| crystal | symmetry | system | theory | remark | result |
|---|---|---|---|---|---|
| La3Pd | - | (100) film, about 7 Å thick, with Sm for the outermost La | GGA-PBEsol | - | mean density of states in a window of roughly ±0.2 eV centred on EF 2.478 states/eV per atom; spin polarization near the Fermi level 54.92 %; maximum spin magnetic moment on a single atom 5.763 μ_B |
| Ti4Ta4W3 | C2/m | (100) surface, 14.4 Å film | GGA-PBEsol | - | mean density of states in a window of roughly ±0.2 eV centred on EF 1.306 states/eV per atom |
| Zr2ZnC | - | (001) surface slab, about 9 Å thick (on the ordered crystal's own axes) | SG4 | - | mean density of states in a window of roughly ±0.2 eV centred on EF 0.657 states/eV per atom |
| orthorhombic Mn2Pt5Zn | Pbam | (100) facet, 5.4 Å film | r²SCAN | doubtful | mean density of states in a window of roughly ±0.2 eV centred on EF 0.600 states/eV per atom |